[DFT (PBEsol)] TaWTiN3 (P-6), on the lattice of TaWMoN3 (remark: doubtful): density of states within about 0.2 eV of the Fermi level = 0.136 states/eV per atom